TiN [Fm-3m], dissolved Bi, rich limits set by the pure elements or spontaneous vacancies, ignoring other compounds / r²SCAN (remark: this method missed its lab check) / activation energy for Ti-vacancy-mediated diffusion at equilibrium under Ti-rich conditions, referenced to the most stable site 5.32 eV / Ti-rich equilibrium activation enthalpy of diffusion via V_N, with its most stable site as the zero of energy 3.95 eV / N-rich equilibrium activation enthalpy of diffusion via V_Ti, with its most stable site as the zero of energy 3.11 eV / activation energy for N-vacancy-mediated diffusion at equilibrium under N-rich conditions, referenced to the most stable site 10.60 eV